Compound  Case  Theory  Remark  Result
HfCp(NMe2)3 adsorbed on 4H-SiC(0001), with one H on each top Si atom  molecular adsorbate, areal density 1.02 nm⁻²  HSE06-D3//r2SCAN+rVV10  not checked against measurements  ΔE_ads (negative means binding) -0.81 eV
vacuum-separated ZrO2 (011) slab containing 7 cation planes and constructed from the non-centrosymmetric orthorhombic structure (space group Pca2_1)  polar axis [001], no adsorbates  HSE06 on r2SCAN+rVV10 geometries  not checked against measurements; includes the effect of the field from its faces' net charge; it may have no barrier to the lower form; only metastable  slab energy in excess of the bulk crystal divided by the total area of both surfaces 1.593 J m⁻²; energy with respect to the bulk monoclinic (P21/c) phase 600.2 meV per cation
gaseous SnH2I  name: dihydridoiodotin  ωB97M-V//ωB97X-D3(BJ)  -  cation relaxation energy (E_relaxed − E_neutral geometry) -0.83 eV; anion energy change on optimisation from the neutral molecule's geometry -0.72 eV
reaction SiClI2* → SiI2* + Cl* on Si-terminated ZrSi2(021) (axes c < a < b)  -  rev-vdW-DF2  not checked against measurements  surface reaction energy ΔE, each adsorbate in its own cell -0.78 eV